Computed values

With ωB97X-D3(BJ), we obtain for SiH₂Cl₂ oxidative addition at Rh(Me-amd)(CO) forming RhH(Me-amd)(SiHCl₂)(CO) in the gas phase (Me-amd: N,N'-dimethylacetamidinate) a net charge on the Rh atom in reactant 1 by Hirshfeld partitioning of 0.21 e, a r(Si-H) for the reacting bond of reactant 2 of 1.47 Å, a Si–H Mayer bond order in the second reactant (reacting bond) of 0.94 and a q_Hirshfeld(Si) in reactant 2 of 0.35 e.
With r2SCAN on HSE06 geometries, we obtain for P on the Ga site in GaP (gallium monophosphide) (charge -1, spin 1/2, about C3v symmetry, nucleus: P with 3 P at 2.29 to 2.30 Å, part of the defect and with the most spin) (remark: the isotropic part lacks core polarization) an isotropic ³¹P hyperfine coupling constant of 1848 MHz and a ³¹P anisotropic hyperfine coupling constant b (A∥ = a + 2b) of 103 MHz.
With r²SCAN, we obtain for a Ge-for-La substitution next to a missing O atom in hexagonal lanthanum sesquioxide (O site (4 × La, 2.37–2.45 Å), q = -1) a Bader partial charge q on one lanthanum atom lying 3.4 Å from the defect center of 2.08 e, a q_Bader(O) for one atom 3.4 Å from the defect center (lower of 2 distinct values at this distance) of -1.45 e, a Bader charge on a single O atom at 3.4 Å from the defect centre, the higher of 2 distinct values there of -1.39 e, an average Bader charge of 2 O atoms 3.5 Å from the defect center of -1.35 e, a Bader partial charge q on one oxygen atom lying 3.6 Å from the defect center of -1.39 e and a Bader partial charge q on one lanthanum atom lying 3.9 Å from the defect center of 2.08 e.
Calculations on an As atom (bonded to 3 H, and to Ga of the surface) of intact adsorbed AsH3 on bare (110) face of GaAs (areal coverage of 0.74 per square nanometer) with r2SCAN on r2SCAN+rVV10 geometries yield a ground-state Bader charge of As of 0.69 e, a Bader charge of As with the core hole (hole charge included) of 0.44 e and an adsorbate's uptake of Bader electrons in response to core ionisation (overstates the charge transfer) of 0.37.
Calculations on a P-for-Al substitution in AlN (aluminium nitride) (N↑ − N↓ equivalent to 1 μB at q = +1 and 0 μB at q = 0, higher-lying local minimum at q = 0) with DD-r2SCAN (remark: one charge is never the lowest (negative U); such values missed their lab check) yield an E_rel (q = +1, from the q = 0 geometry) of 2.11 eV and an E_rel (q = 0, from the q = +1 geometry) of 2.40 eV.
Calculations on a surface N atom (bonded to 2 Si, and to Si of the adsorbate; 0.3 Å below the adsorbate-free surface's top heavy atom) beside reacted Si2Cl6 (split into Cl4Si2 (on N and Si) and 2 × Cl (on Si)) on bare (0001)-oriented β-Si₃N₄ surface (areal coverage of 0.67 per square nanometer) with PBEsol ΔSCF on r2SCAN+rVV10 geometries (remark: its lab check passed, but had no case like this; the surface is metastable, as it has a lower form; other products may be lower) yield a binding energy Eb of the nitrogen 1s level with respect to the vacuum level of the surface without adsorbates (calibrated to one measured line) of 403.24 eV and a N 1s binding energy shift relative to the substrate peak of 0.43 eV.
Calculations on the gas-phase adduct of Sn(NH₂)₂Cl₂ with NH₃ preceding protonolysis to Sn(NH₂)₃Cl and HCl (2S+1 = 1) with ωB97X-D3(BJ) yield an entropy change from the isolated reactants at 298 K and 1 bar of -158.7 J/(mol K) and a total Hirshfeld charge of the reactant 1 fragment of -0.33 e.
Calculations on the ligand transfer F* + SiCl(CH3)3 → Cl* + SiF(CH3)3, which hands Cl to a top Si atom (originally bonded to 3 O and 1 F) on amorphous SiO2 with 4.1 F per nm² (1.45 nm² cell) with transition-state theory on r2SCAN+rVV10 (remark: this method missed its lab check on barriers; one patch of a glass that a learned potential made; the surface is metastable, as it has a lower form) yield a log10 of the rate of passing over the activation barrier in s⁻¹ per available site, gas reactant at 1 Torr, 150 °C of -16.7, a log10 of the rate of passing over the activation barrier in s⁻¹ per available site, gas reactant at 1 Torr, 250 °C of -13.5, a log10 of the rate of passing over the activation barrier in s⁻¹ per available site, gas reactant at 1 Torr, 350 °C of -11.3, a common logarithm of the elementary-step rate constant in s⁻¹ at 150 °C, referenced to the adsorbed state of -9.5, a common logarithm of the elementary-step rate constant in s⁻¹ at 250 °C, referenced to the adsorbed state of -5.5 and a common logarithm of the elementary-step rate constant in s⁻¹ at 350 °C, referenced to the adsorbed state of -2.8.
Calculations on one HF molecule in As₂Se₃ in the amorphous state (at the bottleneck in one periodic cell, closest contact 2.03 Å between H of the gas and Se of the glass, opening centred 2.06 Å from the nearest atom of the undisturbed structure) with r2SCAN+rVV10 (remark: not checked against measurements; a learned potential made the glass; a lower path may be missing) yield an Ea for permeation (highest transition state on the easiest route through the glass vs. the free gas) of 0.30 eV, a percolation barrier for diffusion through the glass, measured from the deepest site of 0.82 eV and a ZPE correction to the permeation barrier of 0.04 eV.
With rev-vdW-DF2//r2SCAN+rVV10, we obtain for ZrCp(NMe2)3 adsorbed on fluorinated bixbyite Y2O3(111), with 3.1 bridging F per nm² (coverage 0.52 × 10¹⁴ cm⁻², molecular state) (remark: not checked against measurements) an electronic adsorption energy ΔE_ads, exothermic negative of -1.59 eV.
Calculations on interstitial Mn in Ge (germanium) (at the measured lattice, charge +1, spin 2, about C3v symmetry, nucleus: Mn with 10 Ge at 2.46 to 2.89 Å, part of the defect and with the most spin) with DD-PBE0 on HSE06 geometries (remark: not checked against measurements) yield an e²Qq/h (⁵⁵Mn) of -47.2 MHz.
Calculations on a Ga atom (bonded to 4 O at 1.81 to 1.95 Å) (the higher in coupling of 2 such) in non-crystalline In–Ga–Zn oxide with [In]:[Ga]:[Zn] = 2:1:1 (pristine structure from quench run 8) with r²SCAN (remark: such values missed their lab check; a learned potential made the glass) yield a C_Q(⁷¹Ga) of 22.8 MHz and a quadrupole asymmetry parameter η of 0.72.